Simulation summary

| compound | space group | case | functional | remark | result |
|---|---|---|---|---|---|
| the sublimation 1/2 Ta2(C3H9NSi)2(NMe2)6(s) → TaC9H27N4Si(g) (C3H9NSi has SMILES C[Si](C)(C)[N-2]) | - | molecular crystal, space group P-1, 6 formula units per primitive cell | PBE0-D4//rev-vdW-DF2 | the same calculation in rev-vdW-DF2 missed its lab check on differences between like compounds | static sublimation energy without vibrational contributions 117.3 kJ mol⁻¹; molar enthalpy of sublimation at T = 298 K, taken as the electronic sublimation energy minus 2RT 112.3 kJ mol⁻¹ |
| glassy Ta2O5 | - | reaction Ta-O + H2S → Ta-SH + H-O of one molecule with one Ta-O bond, at one 1.94 Å bond picked for a low product, with the attacked Ta bonded to 6 O, and the leaving O to 2 Ta at an angle of 133° to the bond | r2SCAN+rVV10 | this method missed its lab check on reaction energies; a learned potential made the glass; other bonds change too; the search is unsure in glasses with a metal; the attacked bond doesn't fully break | net reaction energy E_rxn (reference: molecule in vacuum and empty glass matrix, negative values favorable) -0.15 eV |
| gallium zinc oxide (amorphous, 2 Ga per 1 Zn) | - | Ga atom (bonded to 4 O at 1.83 to 1.90 Å), defect-free, quenched sample 4 | r2SCAN with semicore states | such values missed their lab check; a learned potential made the glass | ⁷¹Ga quadrupolar coupling constant C_Q 20.4 MHz |
| gallium zinc oxide (amorphous, 1 Ga per 1 Zn) | - | Zn atom (with a share of the trapped electrons; neighbours O at 1.95, 2.08 and 2.13 Å; nearest metal Ga at 2.40 Å; 1.39 Å from the defect) at an O vacancy (charge 0; the missing O was bonded to 2 Ga and 1 Zn; nearest metals Zn at 1.4 Å, Ga at 1.7 Å, Ga at 3.0 Å, Ga at 3.1 Å and Ga at 3.4 Å) | HSE06 on r2SCAN geometries | such values missed their lab check; a learned potential made the glass; the sign means little, as η is near 1 | ⁶⁷Zn quadrupolar coupling constant C_Q -21.6 MHz; electric field gradient asymmetry parameter 0.97 |
| the reaction Ir(CH2CHCH2)2(CH2CHCH)* → Ir(CH2CHCH2)2* + CH2CHCH* on Ir(100) | - | - | optB88-vdW//rev-vdW-DF2 | this method puts whole depositions too far uphill | ΔE_rxn (species adsorbed separately) -0.66 eV |
| AlOF in the amorphous phase | - | ligand transfer F* + B(CH3)3 → CH3* + BF(CH3)2, which hands CH3 to a top Al atom (originally bonded to 4 F and 2 O), 1.39 nm² cell | ωB97M-V//r2SCAN+rVV10 | not checked against measurements; one site of one small amorphous model; the starting site has a lower form | E_ads before reaction (negative = bound) -0.50 eV; reaction energy from the separated reactants to the separated products 0.65 eV; reaction energy with products still adsorbed, relative to the separated reactants 0.84 eV |
| heavily doped AlSb (F-43m) with 1.56% substitution of Al by Ge ([Ge] = 2.7×10²⁰ cm⁻³) | - | periodic array of neutral dopants, at the undoped r2SCAN+rVV10 lattice, no spin-orbit coupling | LAK on r2SCAN geometries | not checked against measurements | total moment μ_tot per dopant 0.91 Bohr magnetons; local magnetic moment of Ge 0.12 Bohr magnetons; spin moment on the atoms adjacent to Ge 0.35 Bohr magnetons |
| aqueous Si(OSiH3)(OH)2-OSiH3 + H3PO4 reaction (Si–O cleavage, SiO2 cluster model) | - | 4 further explicit waters, etchant at 1 mol/L, associative path | ωB97M-V/C-PCM//B3LYP-D4 | this method missed its lab check; in ωB97M-V/SMD it lies below a neighboring minimum, so is no barrier from that side | Gibbs energy ΔG of transition state 2 (transfer of hydrogen) relative to the infinitely separated reactants at 25 °C 72.9 kJ mol⁻¹; Gibbs free energy of TS3 (Si-O bond cleavage) relative to the separated reactants at 25 °C 68.6 kJ mol⁻¹ |
| indium zinc oxide (amorphous, 1 In per 3 Zn) | - | O atom (bonded to 1 In and 3 Zn; 2.77 Å from the defect) at an O vacancy (charge 0; the missing O was bonded to 4 Zn; nearest metals Zn at 1.2 Å, Zn at 1.5 Å, Zn at 2.6 Å, Zn at 3.0 Å and Zn at 3.0 Å) | HSE06 on r2SCAN geometries | such values missed their lab check; a learned potential made the glass; it may ionize in a larger cell; includes a lasting rearrangement of the glass | ¹⁷O QCC (C_Q) 2.81 MHz |
| freestanding ZrO2 membrane with (-111) faces and 6 cation layers, derived from the monoclinic P21/c polymorph | - | bare, doped with 1 Mg for Zr and 1 O vacancy per 44 Å² cell, dopants in the second cation layer | r2SCAN+rVV10 | this method missed its lab check; includes a move of the O vacancy to the surface | segregation energy from the film center, negative if favorable -0.740 eV per Mg |
| monoclinic InAl7N8 | Cm | Ce-for-Al substitution (Ce_Al), an ordered alloy, on the 2a site with 4 N neighbours at a mean 1.91 Å, with chemical potentials relative to the elements of -3.43 eV for Ce and -3.06 eV for Al | r2SCAN with HSE06 band edges | not converged with the cell's size; not checked against measurements | formation energy at the VBM for charge state +1 -0.02 eV; formation energy at the VBM for charge state 0 2.58 eV; formation energy at the VBM for charge state -1 7.52 eV; formation energy (EF = Eg/2) 2.24 eV |
| rhombohedral LaAlO3 | - | complex of a vacant Al site and a Mg-for-Al substitution (Va_Al–Mg_Al), charge -2, atom: Mg with 5 O at 1.94 to 1.99 Å, part of the defect | PBEsol ΔSCF on r2SCAN geometries | such values missed their lab check, which had only other elements; the frozen core may make Mg's shifts 10 to 20% too large | Mg 2p XPS chemical shift vs. Mg on the Al site (q = -1) 0.55 eV |
| gas-phase dissociative ionization e⁻ + GeCl2(OiPr) → GeCl(OiPr)⁺ + Cl + 2 e⁻ | - | - | CCSD(T)//ωB97X-D3(BJ) | not checked against measurements | thermochemical reaction threshold ΔE(0 K) 11.26 eV |
| gas-phase reaction of Mo(CH2CHCHCH2)2 with NH3 giving the oxidative-addition product MoH(CH2CHCHCH2)2(NH2) | - | - | PW6B95-D3(BJ)//ωB97X-D3(BJ) | the same calculation in ωB97M-V missed its lab check on activation energies | enthalpy of activation at 298 K (singlet pathway, from separated reactants) 8.7 kJ mol⁻¹ |
| Ge | - | In-vacancy complex (Va_Ge–In_Ge), net spin 0 μB at charge -1 and 1 μB at charge -2 | HSE06 | it has rearranged away from the named sites; the spin is unsure; depends on the cell's size; such values missed their lab check | E(q = -1, Req of q = -2) − E(q = -1, Req of q = -1) 0.02 eV; Huang-Rhys parameter for charge state -1, from the relaxed geometry of charge state -2 0.97; ħω_eff, charge state q = -1, along the -1/-2 configuration coordinate 17 meV; E(q = -2, Req of q = -1) − E(q = -2, Req of q = -2) 0.02 eV; Huang-Rhys parameter for charge state -2, from the relaxed geometry of charge state -1 1.0; ħω_eff, charge state q = -2, along the -1/-2 configuration coordinate 18 meV |
| monoclinic InGaZnO4 | P2/m | complex of interstitial O and a W-for-In substitution (O_i–W_In), with its cations ordered, on the In site with 6 O neighbours at a mean 2.19 Å, net spin 0 μB at charge +1 and 1 μB at charge 0, in a metastable form at charge +1 | HSE06 | such values missed their lab check | E(q = +1, Req of q = 0) − E(q = +1, Req of q = +1) 0.99 eV; Huang-Rhys parameter for charge state +1, from the relaxed geometry of charge state 0 26; ħω_eff, charge state q = +1, along the +1/0 configuration coordinate 33 meV; E(q = 0, Req of q = +1) − E(q = 0, Req of q = 0) 0.99 eV; Huang-Rhys parameter for charge state 0, from the relaxed geometry of charge state +1 26; ħω_eff, charge state q = 0, along the +1/0 configuration coordinate 32 meV |